Calculated properties

| formula | symmetry | case | theory | remark | result |
|---|---|---|---|---|---|
| rock-salt HfC | Fm-3m | +2% biaxial strain in the (111) plane | HISS+SOC | - | volume 13 Å³ per atom |
| WFe2 | Fd-3m | - | DFT-HSE06 | - | density of states within about 0.2 eV of the Fermi level 0.362 states/eV per atom; spin polarisation near the Fermi level 74.37 %; largest spin moment on one atom 3.134 μB |
| Li3InMn4Sn4 | I4mm | - | rev-vdW-DF2 | - | density of states within about 0.4 eV of the Fermi level 0.720 states/eV per atom; spin polarisation near the Fermi level -24.90 %; largest spin moment on one atom 3.345 μB |
| Nb3VSn2 | Amm2 | - | DFT-r2SCAN | without LO-TO splitting | top optical phonon 230 cm⁻¹ |
| Al4As3Sb | Amm2 | - | DFT-PBEsol | - | bulk modulus 66 GPa |
| ordered Zr0.5Ti0.5O2 | C2 | biaxially strained by +3% in the (001) plane, cell otherwise fixed | DFT-PBEsol | - | energy relative to the unstrained cell 22.66 meV/atom; mean in-plane stress, positive in tension 8.582 GPa |
| CuHg2InTe4 | Cm | ε_biax = +2.4% in the (010) plane | DFT-r2SCAN | - | lattice constant a 17.21 Å; lattice constant b 4.426 Å; lattice constant c 7.999 Å; density 6.707 g/cm³; mean distance to the nearest neighbour 2.733 Å; shortest distance from Hg to its first shell of neighbours 2.799 Å |
| Mg6S5Se | C2/m | - | BEEF-vdW | - | volume 18 Å³ per atom |
| hcp Hf | - | ε_biax = -0.5% in the (10-10) plane | DFT-HSE06 | without LO-TO splitting | top optical phonon 97 cm⁻¹ |
| Hf2ZrVN4 | Pmmm | - | PBEsol+SOC | - | density of states within about 0.2 eV of the Fermi level 0.449 states/eV per atom; largest spin moment on one atom 1.299 μB; largest orbital moment on one atom, in size 0.019 μB |
| Mn2SiSe4 | Cmmm | - | DFT-HSE06 | - | shear modulus (Hill average) 33.99 GPa; Young's modulus (Hill average) 84.49 GPa; largest spin moment on one atom 4.522 μB; Poisson's ratio (Hill average) 0.243; longitudinal speed of sound in a polycrystal 4.513 km/s; transverse speed of sound in a polycrystal 2.630 km/s |
| NaMgBN2 | I-4m2 | -0.75% [001] uniaxial strain | DFT-r2SCAN | - | static permittivity 6 |
| rock-salt CaO | Fm-3m | +1.6% uniaxial strain along [110], other dimensions held | rigid-ion Morse (force field) | - | energy relative to the unstrained cell 2.126 meV/atom; uniaxial stress, positive in tension 3.073 GPa |
| CaMgVI6 | P312 | ε_biax = +1% in the (0001) plane | PBEsol+DMFT | - | calculated band gap 2.6 eV |
| CuPdNi2 | P2/m | - | DFT-r2SCAN | - | density 9.930 g/cm³; mean distance to the nearest neighbour 2.560 Å; mean distance from Pd to its 12 nearest neighbours 2.571 Å; mean distance from Cu to its 12 nearest neighbours 2.571 Å |
| AgZnInS3 | Cm | at the lattice parameters of AgCdInS3 | DFT-HSE06 | - | calculated smallest direct gap 1.398 eV |